DFT results

According to r²SCAN+U, Ba2NiF6 (space group I4/mmm) has an average electron effective mass of 6.20 m_e.

According to r²SCAN+rVV10, RuBrCl$_{5}$ (space group C2/c, no. 15) has a hole eff. mass (c direction) of 1.4 m_e, a hole mass along the b-axis of 3.4 m_e and an effective hole mass m$_{h}$ along the reciprocal axis a* of 32 m_e.

At the r²SCAN+rVV10 level, Rb$_{2}$NiFeSe$_{4}$ (space group Fddd, no. 70) shows a shortest Ni–Se distance of 2.32 angstrom, a shortest Fe–Se distance of 2.34 angstrom and a shortest Rb–Se distance of 3.52 angstrom.

According to r²SCAN+rVV10, Tl$_{3}$Ac$_{2}$BiS$_{6}$ (space group C2/m, no. 12) has a formation energy per atom of -1.31 eV atom⁻¹.

According to r²SCAN+rVV10, Ni$_{5}$SbSe$_{2}$ (space group I4/mmm, no. 139) has a Ni-3d N(E$_{F}$) per eV per Ni atom of 0.74, a Sb-5s N(E$_{F}$) per eV per Sb atom of 0.028, a Sb-5p N(E$_{F}$) per eV per Sb atom of 0.32 and a Se-4p N(E$_{F}$) per eV per Se atom of 0.50.

According to DFT-r2SCAN, Mo$_{3}$Mn$_{3}$B$_{8}$ (space group Pmm2, no. 25) has a shear modulus G of 197 GPa, an E of 475 GPa, a Poisson's coefficient ν of 0.20, a density ρ of 7.21 g/cm^3, a K of 265 GPa and a universal elastic anisotropy index of 0.05.

At the r²SCAN+U+rVV10 level, KAg$_{2}$MoCl$_{8}$ (space group P$\bar{1}$, no. 2) shows an Ag-4d N(E$_{F}$) per eV per Ag atom of 0.23, a Mo-4d N(E$_{F}$) per eV per Mo atom of 0.038 and a Cl-3p N(E$_{F}$) per eV per Cl atom of 0.094.

At the DFT-r2SCAN level, Ca$_{2}$LaCu$_{6}$ (space group P6/mmm, no. 191) shows a magnitude of e²qQ/h at the La site of 31.5 MHz, a maximum lanthanum nuclear quadrupole resonance (NQR) frequency of 6.76 MHz, an electric field gradient V$_{zz}$ at Cu of 4.45 ×10²¹ V/m², an asymmetry parameter of the electric field gradient at Cu of 0.33, a magnitude of e²qQ/h at the Cu site of 23.7 MHz and a maximum copper nuclear quadrupole resonance (NQR) frequency of 12.0 MHz.

At the r²SCAN+rVV10 level, Cs$_{4}$PdP$_{2}$Se$_{8}$ (space group P2$_{1}$/c, no. 14) shows an electric field gradient V$_{zz}$ at P of 2.10 ×10²¹ V/m² and an asymmetry parameter of the electric field gradient at P of 0.85.

According to DFT-r2SCAN, Ba2Ru3O10 (space group C2/m) has a conduction-band density-of-states effective mass of 6.6 m_e, an effective density of states at the conduction band edge at 300 K of 4.3e+20 per cm³, an energy separation to the next conduction band of the same spin of 0.00 eV, a hole eff. mass of 2.6 m_e, a valence-band density-of-states effective mass of 6.9 m_e and a hole effective density of states (Nv) at 300 K of 4.6e+20 per cm³.

At the DFT-r2SCAN level, Cu3Au12In (space group P4/mmm) shows an electric field gradient V$_{zz}$ at In of 1.38 ×10²¹ V/m², an asymmetry parameter of the electric field gradient at In of 0.00, a magnitude of e²qQ/h at the In site of 25.8 MHz and a maximum indium nuclear quadrupole resonance (NQR) frequency of 4.31 MHz.

According to DFT-r2SCAN, Cs$_{2}$TlGa$_{3}$F$_{12}$ (space group R$\bar{3}$m, no. 166) has a theoretical band gap of 5.31 eV.

At the DFT-r2SCAN level, antiperovskite Ce$_{3}$AlN shows an average Bader volume of Ce of 23.4 Å³, an average Bader volume of Al of 35.4 Å³ and an average Bader volume of N of 13.0 Å³.

At the DFT-HSE06 level, BaRh$_{2}$Si$_{2}$ (space group I4/mmm, no. 139) shows a theoretical band gap of 0.00 eV.

At the r²SCAN+rVV10 level, La$_{4}$SiBiN (space group Cmcm, no. 63) shows a magnetic moment per atom of 0.18 μB/atom.

According to DFT-r2SCAN, SrPd$_{6}$Ge$_{4}$ (space group P$\bar{6}$m2, no. 187) has an interband imaginary permittivity ε″ at 3 eV of 12 and an interband imaginary permittivity ε″ at 5 eV of 6.8.

At the DFT-r2SCAN level, ScTaNbO6 (space group P42nm) shows a valence-band separation E$_{v1}$ − E$_{v2}$ within the VBM spin channel of 0.00 eV.

At the DFT-r2SCAN level, Ge2 Rh2 U1 (space group I4/mmm, No. 139) shows an average Bader volume of U of 21.1 Å³, an average Bader volume of Rh of 17.9 Å³ and an average Bader volume of Ge of 15.8 Å³.

At the r²SCAN+U+rVV10 level, Cs$_{6}$ZnCoO$_{5}$ (space group Cm, no. 8) shows a formation energy per atom of -1.39 eV atom⁻¹.

According to DFT-r2SCAN, Ba$_{3}$Sr$_{2}$Ag$_{3}$ (space group Cmcm, no. 63) has a resistivity × MFP, worst axis of 43.4 ×10⁻¹⁶ Ω m² and a spin polarization of the current of -23 %.

According to DFT-r2SCAN, Ti$_{3}$NiRhIrGa$_{3}$ (space group P$\bar{6}$, no. 174) has a K$_{0}$ of 181 GPa.

At the DFT-r2SCAN level, La$_{2}$Pt$_{2}$Ge (space group Immm, no. 71) (remark: metallic, and in good metals electrons carry most of the heat) shows a Pugh ratio (K/G) of 3.42, a longitudinal sound velocity of 3.68 km/s, a transverse acoustic velocity of 1.69 km/s, a mean sound velocity v$_{m}$ of 1.90 km/s, a Debye temperature (Θ$_{D}$) of 200 K and an amorphous limit of the lattice thermal conductivity of 0.49 W m⁻¹ K⁻¹.

At the DFT-r2SCAN level, Y2Ge3 (space group Immm) shows an atomic volume of 21.8 A^3/atom.

According to DFT-HSE06, monoclinic BaCO$_{3}$ (space group P2$_{1}$/m, no. 11) has a theoretical minimum direct band gap of 6.41 eV and a theoretical band gap including spin-orbit coupling of 6.28 eV.

At the r²SCAN+U level, V$_{2}$SbO$_{6}$ (space group P4$_{2}$nm, no. 102) shows an electric field gradient V$_{zz}$ at Sb of 5.58 ×10²¹ V/m², an asymmetry parameter of the electric field gradient at Sb of 0.42, a magnitude of e²qQ/h at the Sb site of 73.3 MHz and a maximum antimony nuclear quadrupole resonance (NQR) frequency of 21.3 MHz.

At the DFT-r2SCAN level, BaMgAu$_{4}$Ga$_{2}$ (space group R$\bar{3}$m, no. 166) shows a real permittivity ε′ at 633 nm of -6.3 and an imaginary permittivity ε″ at 633 nm of 15.

At the r²SCAN+U+rVV10 level, Rb$_{2}$HgMnCl$_{6}$ (space group Fm$\bar{3}$m, no. 225) shows a formation energy per atom of -1.65 eV atom⁻¹.

At the DFT-r2SCAN level, Pd8PtSb2 (space group Immm) shows a free-carrier plasma frequency of 4.13 eV, a Fermi-surface rms average of v$_{F}$ of 4.55 ×10⁵ m/s, an interconnect figure of merit ρλ of 14.8 ×10⁻¹⁶ Ω m², a min. plasma freq. of 3.71 eV, a maximum plasma energy ħω_p of 4.52 eV and a resistivity–mean free path product along the best axis of 12.2 ×10⁻¹⁶ Ω m².

According to DFT-r2SCAN, Sc$_{3}$Rh$_{2}$Al$_{9}$ (space group Immm, no. 71) has an average Bader volume of Sc of 12.0 Å³, an average Bader volume of Rh of 29.4 Å³ and an average Bader volume of Al of 15.7 Å³.

According to DFT-r2SCAN, Ca$_{6}$PdAu$_{5}$ (space group Cmmm, no. 65) has a bare Drude plasma energy of 6.10 eV, an energy of the lowest-lying plasmon of 10.72 eV, a −ε$_{1}$/ε$_{2}$ at 633 nm of 0.71, a solar absorptance at zero transmittance of 32 %, a visible light transmittance of a 10 nm film of 44 % and a hyperbolic bandwidth of 0.00 eV.

According to DFT-r2SCAN, Sc$_{2}$IrCu (space group P4/mmm, no. 123) has a shortest Sc–Ir distance of 2.78 angstrom and a shortest Sc–Cu distance of 2.80 angstrom.

According to DFT-r2SCAN, Zr$_{2}$FeGe$_{2}$ (space group P4/mbm, no. 127) has a formation energy per atom of -0.65 eV atom⁻¹.